Formula; Case; Functional; Remark; Result
hydroxylated (0001) surface of α-Al2O3 with a bridging OH density of 15.3 nm⁻²; "Si atom (in H2ISi; bonded to 2 H and I, and to O of the surface) of the adsorbed product of the step O-H* + SiH2I2 → O-SiH2I* + HI, surface concentration Γ = 0.73 nm⁻²"; r2SCAN ΔSCF on r2SCAN+rVV10 geometries; "its lab check passed, but had no case like this; the product may have lower forms"; EB(Si 2p3/2) (adsorbate-free surface E_vac = 0, calibrated to one experimental line) 105.88 eV
bare, unpassivated (110) NiAl; "Si atom (in Cl5Si2; bonded to 3 Cl and Si) of reacted Si2Cl6 (split into Cl5Si2 (on Ni) and Cl (on Al and Ni)), surface concentration Γ = 1.08 nm⁻²"; RPBE ΔSCF on r2SCAN+rVV10 geometries; "its lab check passed, but had no case like this; other products may be lower"; Fermi-referenced Si 2p3/2 XPS binding energy calibrated to a single measured peak 102.09 eV